Calculated properties

Formula & Space group & Functional & Result \\
\hline
thallium lead neptunium chloride TlPbNpCl$_6$ & P$\bar{3}$1c & r2SCAN+U & magnetisation μ$_{0M}$ 0.15 T \\
barium tin antimonide Ba$_4$SnSb & I4$_1$/amd & DFT (r2SCAN) & magnetisation μ$_{0M}$ 0.038 T; spin polarization of the density of states at the Fermi level 44 % \\